Computed values

| compound | space group | theory | electron effective mass [m_e] |
|---|---|---|---|
| cubic Rb2KInF6 | #225 | optB88-vdW | 0.56 |